First-principles data

As2OS2 in P-1 by r2SCAN+rVV10 -> average Bader volume per As atom 17.8 Å3, average Bader volume per O atom 12.9 Å3, average Bader volume per S atom 25.9 Å3
LaRh(BO3)2 in R-3 by r2SCAN -> shear modulus 46.6 GPa, Young's modulus E 128 GPa, lateral contraction ratio ν 0.37, crystallographic density D_x 5.27 g/cm³, bulk modulus under hydrostatic loading 157 GPa, universal elastic anisotropy index 3.2
apatite-type Ba5Os3O15Cl by r2SCAN -> Os atomic magnetic moment μ(Os) 0.34 μB
K2Ag2US4 in C2/m by r2SCAN -> m*_DOS (electrons) 3.8 m_0, N_c at 300 K 1.8e+20 cm^-3, energy difference from the first conduction band to the next with the same spin 0.13 eV, exchange splitting between the conduction band minima of the two spin channels 0.76 eV, hole effective mass m_h* 2.4 m_0, valence-band density-of-states effective mass 2.7 m_0
Mg3Pd2Zn2Ga4 in P-3m1 by r2SCAN -> Ga 4p orbital occupancy per atom 2.9, band center ε_4p − E_F of occupied Ga states -2.96 eV
YInTeO6 in P312 by r2SCAN -> shortest Te–O bond length 1.93 angstrom, shortest In–O bond length 2.15 angstrom, shortest Y–O bond length 2.31 angstrom
Ga4SnBi in F-43m by r2SCAN -> N(E_F) with SOC 0.46 per eV per atom
RhPdPt6 in P4/mmm by r2SCAN -> mean combined spin moment of each Rh atom and the polarization it induces 1.19 μB, mean combined spin moment of each Pd atom and the polarization it induces 0.30 μB